First-principles data

At the LDA level, a sheet of BiSbSeTe2 [R3m] (2 layers) (remark: doubtful) shows an IP of 5.14 eV. According to PBE+D3(BJ), the neutral gallium self-interstitial (Ga$_{i}$) in trigonal ordered GaSe$_{0.25}$S$_{0.75}$ [P3m1, No. 156] (32-atom simulation cell) has a displacement d$_{max}$ of the most displaced host atom of 0.260 angstrom.